Within MACE-MPA-0 (machine-learned potential), rock-salt ScN (space group Fm-3m) is found to have a polycrystalline longitudinal elastic wave velocity vl of 9.809 km s⁻¹, a polycrystalline transverse sound velocity of 6.204 km s⁻¹ and a Debye temperature from elastic wave velocities of 899.9 K. When it is measured, the Debye temperature is 721 K.
Zn2Sc3GaO8 (space group R-3m) was studied in r2SCAN+D3(BJ), where its polycrystalline longitudinal elastic wave velocity vl equals 7.585 km s⁻¹, its polycrystalline transverse sound velocity equals 4.021 km s⁻¹ and its Debye temperature from elastic wave velocities equals 594.9 K.